Ba2SeH2 [I4/mmm]
functional: WC
remark: doubtful
directionally averaged hole effective mass (harmonic mean): 1.947 m_0

Pt<sub>2</sub>Ni<sub>3</sub>Pb<sub>4</sub> [P3m1], (0001) in-plane biaxial strain of -1.5%
functional: r²SCAN
(0001) out-of-plane strain: 1.115 %

Zr<sub>2</sub>Ta<sub>2</sub>FeCo [P42<sub>1</sub>2]
functional: PBEsol
ΔH<sub>f</sub>: -0.17 eV per atom

TiCo<sub>2</sub>RuSi<sub>5</sub> [P3m1]
functional: r²SCAN
ρ: 5.405 g/cm3
⟨d<sub>NN</sub>⟩: 2.330 Å
unit-cell parameter a: 3.905 Å
unit-cell parameter c: 9.472 Å
⟨d<sub>NN</sub>⟩ (Ru site, 8-fold coordination): 2.449 Å

Mg<sub>3</sub>Lu<sub>4</sub>Ga [P4/mmm]
functional: PBEsol
mean atomic volume: 23.6 A^3/atom

Ge<sub>3</sub>Si<sub>3</sub>N<sub>8</sub> [C2], at the lattice parameters of Sn<sub>3</sub>Si<sub>3</sub>N<sub>8</sub>
functional: HSE06
theoretical band gap: 2.79 eV

TiAg<sub>2</sub>Al [Fm-3m]
functional: PBEsol
remark: without LO-TO splitting
top zone-centre optical mode: 232 cm-1

AgCd<sub>2</sub>AlTe<sub>4</sub> [I-42m]
functional: r²SCAN
lowest ω<sub>opt</sub>(Γ) (< 0 if imaginary): 32.57 cm-1

Cu<sub>7</sub>Cd [Fm-3m], at the lattice parameters of Cu<sub>7</sub>In
functional: GFN1-xTB (tight binding)
bulk modulus: 60 GPa

LaZnGeI [R-3m], (0001) in-plane biaxial strain of +3.6%
functional: vdW-DF-C09
theoretical direct band gap: 0.439 eV

Sb<sub>3</sub>AsS<sub>3</sub> [R-3m], (0001) in-plane biaxial strain of +0.75%
functional: r²SCAN+D3(BJ)
unit-cell parameter a: 3.948 Å
unit-cell parameter c: 78.10 Å
ρ: 5.070 g/cm3
⟨d<sub>NN</sub>⟩: 2.707 Å
distance from antimony to the closest atom in its first coordination shell: 2.664 Å
longest center-to-vertex distance in the Sb coordination polyhedron: 2.895 Å

HfNbCSn [P-3m1]
functional: r²SCAN
unit-cell parameter a: 3.300 Å
unit-cell parameter c: 14.05 Å
ρ: 10.08 g/cm3
⟨d<sub>NN</sub>⟩: 2.423 Å

C<sub>8</sub>H<sub>6</sub>CrSe<sub>4</sub> [P-1]
functional: evGW0@r²SCAN
theoretical direct band gap: 3.035 eV

C<sub>4</sub>Cl<sub>3</sub>CoO<sub>4</sub>Ge [R3], pressure: 2 GPa
functional: r²SCAN+rVV10
electron effective mass m*: 1.84 m_0

Sr<sub>4</sub>GaSi<sub>3</sub> [Pmm2], ε_[001] = -1%, uniaxial
functional: PBEsol
mean atomic volume: 27.5 A^3/atom

GaB3N4 [Imm2]
functional: LDA
electron effective mass m*: 0.56 m_0